First-principles data

NbVSe4 (space group P-6m2) by PBE+D3(BJ) → E_f -0.77 eV per atom
YNbO4 (space group Pmn21) by LAK (remark: doubtful: it includes the strain energy of another functional's geometry) → E_f -3.21 eV per atom
HfTaN2 (space group P-6m2) by SCAN (remark: doubtful: it includes the strain energy of another functional's geometry) → E_f -1.54 eV per atom
NbTaCSi (space group P4/mmm) by DFT (PBE) → E_f 0.06 eV per atom
Ba3ZnP2S (space group P4/mmm) by DFT (PBE) → E_f -1.22 eV per atom
LiLaTi2O6 (space group P4/mmm) by DFT (PBEsol) → E_f -3.13 eV per atom
CuAlSiSe4 (space group Aem2) by r2SCAN meta-GGA (remark: doubtful: it includes the strain energy of another functional's geometry) → E_f -0.52 eV per atom
MnVC2 (space group P-6m2) by DFT (PBEsol) → E_f -0.17 eV per atom